DFT results

At the HSE06 on r2SCAN+rVV10 geometries level, a freestanding (-111)-oriented monoclinic HfO2 (P21/c) thin film with a thickness of 2 cation layers (with 4 H2O taken up on each face per 44 Å² cell) (remark: the same calculation in r2SCAN+rVV10 missed its lab check) shows a γ_surf (mean of both faces, relative to the crystal and free H2O at 0 K) of -0.31 J/m2 and an average adsorption energy E_ads per H2O molecule, referenced to the clean slab (negative if favourable) of -0.953 eV.